DFT results

With ωB97M-V//ωB97X-D3(BJ), we obtain for the gas-phase dissociation GaH(OEt)⁻ → GaH⁻ + OEt (remark: not checked against measurements; a structure keeps a stray imaginary mode) a ΔE_diss(0 K) of 3.72 eV. Calculations on bond cleavage in gaseous AsCl2⁻ yielding AsCl⁻ and a neutral Cl atom with ωB97M-V//ωB97X-D3(BJ) (remark: not checked against measurements; a ground state's spin is unsure) yield a ΔE_diss(0 K) of 3.63 eV. Calculations on bond cleavage in gaseous IrHF2⁻ yielding IrHF⁻ and a neutral F atom with ωB97M-V//ωB97X-D3(BJ) (remark: not checked against measurements) yield a ΔE_diss(0 K) of 4.55 eV. With ωB97M-V//ωB97X-D3(BJ), we obtain for the gas-phase dissociation GaHMeCl⁻ → GaMeCl + H⁻ (remark: not checked against measurements) a ΔE_diss(0 K) of 3.07 eV. Calculations on bond cleavage in gaseous ZrH2⁻ yielding ZrH⁻ and a neutral H atom with ωB97M-V//ωB97X-D3(BJ) (remark: not checked against measurements) yield a ΔE_diss(0 K) of 3.00 eV. Calculations on the gas-phase dissociation ZnMe2(py)⁺ → ZnMe(py)⁺ + CH3 (py: pyridine) with ωB97M-V//ωB97X-D3(BJ) (remark: not checked against measurements) yield a ΔE_diss(0 K) of 0.33 eV. With ωB97M-V//ωB97X-D3(BJ), we obtain for removal of one neutral SH fragment from the free Sb(SH)3⁻ ion to leave Sb(SH)2⁻ (remark: not checked against measurements) a ΔE_diss(0 K) of 1.80 eV. With ωB97M-V//ωB97X-D3(BJ), we obtain for the gas-phase dissociation Zr(OMe)3(SMe)⁻ → Zr(OMe)3⁻ + SMe (remark: not checked against measurements; the ion is at best metastable; a dipole-bound anion wouldn't show in this basis) a ΔE_diss(0 K) of 3.27 eV.